{"formula": "MnP-type iridium monosilicide", "experiment": "formation enthalpy -134 kJ/mol, or -0.694 eV/atom (298 K)", "xc": "r²SCAN", "formation energy [eV per atom]": -0.73}
{"formula": "Co2Pt4WMo", "sg": "C2/m", "case": "(2,2) superlattice", "xc": "SevenNet-l3i5 (machine-learned potential)", "formation energy [eV per atom]": -0.26}
{"formula": "ZrTiGaC", "sg": "Pm", "case": "2 + 2 superlattice", "xc": "r²SCAN", "formation energy [eV per atom]": -0.81}
{"formula": "NiCoV2Si2", "sg": "P-3m1", "case": "(2,2) superlattice", "xc": "LDA", "remark": "doubtful: it includes the strain energy of another functional's geometry", "formation energy [eV per atom]": -0.58}